First-principles data

We ran DFT (r2SCAN) on Nb15 O37 (space group C2/m) and found that its formation energy from the elements is -2.88 eV per atom. When TlSbF6 (thallium hexafluoroantimonate) (space group R-3) is calculated with DFT (r2SCAN), the formation energy from the elements is -2.48 eV per atom. We ran hybrid DFT (HSE06) on Cr1 O3 Rh1 (space group R32) and found that its formation energy from the elements is -1.61 eV per atom. We ran DFT (r2SCAN) on In1 Li1 Ni1 Zr1 (space group F-43m) and found that its formation energy from the elements is -0.46 eV per atom. When Ta5Mo2C8 (space group I4/mmm) is calculated with DFT (r2SCAN), the formation energy from the elements is -0.21 eV per atom. We ran r2SCAN+rVV10 on As2 Ca3 Pb2 Se2 (space group P-3m1) and found that its formation energy from the elements is -1.40 eV per atom. When Cd2 Pb1 Te4 (space group I-42m) is calculated with r2SCAN+rVV10, the formation energy from the elements is -0.28 eV per atom. We ran DFT (r2SCAN) on RbSr2Th2Ti4VO16 (space group P21/c) and found that its formation energy from the elements is -3.40 eV per atom. Experimentally, ZnS (zincblende, F-43m) has a formation enthalpy of -205 kJ/mol (298 K). When wurtzite zinc sulfide (space group P63mc) is calculated with r2SCAN+rVV10, the formation energy from the elements is -0.97 eV per atom. We ran revTPSS on Hg1 N4 Zr5 (space group R-3m) and found that its formation energy from the elements is -1.54 eV per atom. We ran DFT (r2SCAN) on Al8 Ni6 Pt4 Ti1 Zn1 (space group P-6m2) and found that its formation energy from the elements is -0.72 eV per atom. We ran r2SCAN+rVV10 on Ta2O3(OH)4·5H2O (space group C2) and found that its formation energy from the elements is -1.55 eV per atom. When Co12 Cr2 La2 Si3 (space group R-3m) is calculated with DFT (r2SCAN), the formation energy from the elements is -0.10 eV per atom. We ran hybrid DFT (HSE06) on LaWN3 (lanthanum tungsten nitride) (space group Pca21) and found that its formation energy from the elements is -1.03 eV per atom. When Ag1 Al2 Br8 (space group C2/m) is calculated with r2SCAN+rVV10, the formation energy from the elements is -0.98 eV per atom. When Ag1 Rh1 Sc1 Zr1 (space group P4/nmm) is calculated with DFT (r2SCAN), the formation energy from the elements is -0.50 eV per atom. When C5 Pb2 Zr6 (space group P-3m1) is calculated with DFT (r2SCAN), the formation energy from the elements is -0.83 eV per atom. We ran r2SCAN+rVV10 on Na2 S12 Zn11 (space group P-3m1) and found that its formation energy from the elements is -0.98 eV per atom. We ran DFT (r2SCAN) on Pr3Cu3Sb4 (space group I-43d) and found that its formation energy from the elements is -0.89 eV per atom. We ran r2SCAN+rVV10 on Ga1 Mo3 Te3 (space group P63/m) and found that its formation energy from the elements is -0.21 eV per atom. When Cu1 K1 Rb1 Se4 V1 (space group P2/c) is calculated with r2SCAN+rVV10, the formation energy from the elements is -1.01 eV per atom. When La1 O4 Y2 (space group Cmcm) is calculated with DFT (r2SCAN), the formation energy from the elements is -3.55 eV per atom. We ran r2SCANh on WSi2N4 (space group P-6m2) and found that its formation energy from the elements is -1.12 eV per atom. We ran hybrid DFT (HSE06) on Ti5O7N2 (space group C2/m) and found that its formation energy from the elements is -2.76 eV per atom. We ran DFT (r2SCAN) on Ba1 Hf1 O9 Si3 (space group P321) and found that its formation energy from the elements is -3.24 eV per atom. In experiments on FeAl (B2, Pm-3m), the formation enthalpy is -12.2 kcal/mol. When FeAl (iron monoaluminide) (space group Imma) is calculated with DFT (r2SCAN), the formation energy from the elements is -0.24 eV per atom. We ran DFT (r2SCAN) on B1 Ru1 Zr1 (space group P-62m) and found that its formation energy from the elements is -0.76 eV per atom. When Zn2SnS4 (space group I-4) is calculated with hybrid DFT (HSE06), the formation energy from the elements is -0.70 eV per atom. When Bi2 Ge1 I2 (space group R-3m) is calculated with HSE06+D3, the formation energy from the elements is -0.13 eV per atom. When Nd3Mn4Sn4 (space group Immm) is calculated with DFT (r2SCAN), the formation energy from the elements is -0.54 eV per atom. When SnH6C2P2O6 (space group P63) is calculated with r2SCAN+rVV10, the formation energy from the elements is -1.27 eV per atom. When Al5 As1 O12 Si1 Sr4 (space group I-4) is calculated with DFT (r2SCAN), the formation energy from the elements is -3.10 eV per atom.